DFT results

Q: What does r2SCAN give for orthorhombic Ca3MgSe4 (space group Cmmm, no. 65) (carriers: holes, per-atom: 0.02)?
A: The superconducting temperature with 0.02 holes per atom in r2SCAN is 0.0 K, the superconducting temperature by anisotropic theory with 0.02 holes per atom in r2SCAN is 0.0 K, the electron-phonon coupling λ with 0.02 holes per atom in r2SCAN is 0.12 and the logarithmic mean energy of the phonons that couple with 0.02 holes per atom in r2SCAN is 13.7 meV.